Calculated properties

Cu2InAlO4 (P2/m) by SevenNet-l3i5 (machine-learned potential) -> lowest optical phonon frequency at Γ (imaginary shown as negative) 31.05 1/cm
BaCdSr2Te4 (P2/m, no. 10) by r2SCAN -> lowest optical phonon frequency at Γ (imaginary shown as negative) -39.07 1/cm
Ni3Ti (R-3m, no. 166) by PET-OMat-S (machine-learned potential) (remark: without LO-TO splitting) -> highest optical phonon frequency at Γ 284 1/cm
Ge2NiY6 (P-62m, no. 189), (10-10) biaxial strain, ε = +1% by LDA -> calculated electronic band gap 0.00 eV